Simulation summary

monoclinic Y2ScIn3Se6 (space group C2/m) by HSE06 → orientationally averaged effective hole mass (harmonic average) 0.216 m_0, enthalpy of mixing ΔH_mix from the R-3m end members ScInSe2 and YInSe2 5.271 meV/atom
trigonal Pb2SnSTe2 (space group P3m1) by LDA (remark: doubtful: the gap is so narrow that the bands may be inverted) → orientationally averaged effective hole mass (harmonic average) 0.081 m_0
Rb2ZrClI3Br2 (space group Cm) by r2SCAN+rVV10+SOC → orientationally averaged effective hole mass (harmonic average) 0.900 m_0
tetragonal Na2ZnSnTe4 (space group I-4) by PBEsol → orientationally averaged effective hole mass (harmonic average) 0.386 m_0, Voigt–Reuss–Hill shear modulus 4.59 GPa, Hill Young's modulus EH 12.75 GPa, C11 40.17 GPa, C12 20.64 GPa
monoclinic Rb2InScS4 (space group P2/m) by mBEEF (remark: doubtful) → orientationally averaged effective hole mass (harmonic average) 0.908 m_0
PdSe2Br2Cl4 (space group P-1) by r2SCAN+D3(BJ) → orientationally averaged effective hole mass (harmonic average) 1.563 m_0
monoclinic CuAg2C3N3SeS2 (space group Cm) by BLYP+U+D3(BJ) → orientationally averaged effective hole mass (harmonic average) 0.644 m_0
rhombohedral ordered Sr0.5Ba0.5F2 (space group R-3m) by PBEsol+D3 (remark: doubtful) → orientationally averaged effective hole mass (harmonic average) 3.760 m_0
orthorhombic BiSbSe3 (space group Pmn21) by optB88-vdW → orientationally averaged effective hole mass (harmonic average) 0.743 m_0
rhombohedral ordered Bi2S0.5Se1.5Te (space group R3m) by r2SCAN+D3(BJ) → orientationally averaged effective hole mass (harmonic average) 0.480 m_0
trigonal ScGa4AlAs6 (space group P3m1) by r2SCAN → orientationally averaged effective hole mass (harmonic average) 0.244 m_0
AgCd2GaSe4 (space group I-42m) by LDA (remark: doubtful: the gap is so narrow that the bands may be inverted) → orientationally averaged effective hole mass (harmonic average) 0.076 m_0
YIn2SbTe6 (space group Pm) by r2SCAN+rVV10 → orientationally averaged effective hole mass (harmonic average) 0.347 m_0
tetragonal Cs2TaOBrF4 (space group I4mm) by OFR2 → orientationally averaged effective hole mass (harmonic average) 1.678 m_0
monoclinic Mg6TeS4Se (space group Cm) by PBEsol → orientationally averaged effective hole mass (harmonic average) 0.751 m_0, Voigt–Reuss–Hill shear modulus 15.72 GPa, Hill Young's modulus EH 42.79 GPa, ν (Hill average) 0.361, polycrystalline P-wave velocity 5.178 km s⁻¹
monoclinic Mo3S2Se3Te (space group Cm) by rVV10 → orientationally averaged effective hole mass (harmonic average) 0.977 m_0
As2SSe2 (space group R-3m) by r2SCAN+D3(BJ) → orientationally averaged effective hole mass (harmonic average) 0.481 m_0
orthorhombic InGa2Al3Sb6 (space group Pmm2) by r2SCAN → orientationally averaged effective hole mass (harmonic average) 0.246 m_0
rhombohedral MgLa2SiO6 (space group R-3) by r2SCAN → orientationally averaged effective hole mass (harmonic average) 1.789 m_0
NaLi3HfS4 (space group P-43m) by r2SCAN → orientationally averaged effective hole mass (harmonic average) 1.975 m_0, highest zone-center phonon frequency of the computed cell 441.4 1/cm
In3BP4 (space group Amm2) by r2SCAN → orientationally averaged effective hole mass (harmonic average) 0.134 m_0
monoclinic CsRbLiBi (space group P21/m) by r2SCAN+D3(BJ)-ATM (remark: doubtful) → orientationally averaged effective hole mass (harmonic average) 2.107 m_0
rhombohedral KIBr2 (space group R-3m) by r2SCAN → orientationally averaged effective hole mass (harmonic average) 1.307 m_0
trigonal RbZnScBr6 (space group P312) by HSE06 (remark: doubtful) → orientationally averaged effective hole mass (harmonic average) 2.025 m_0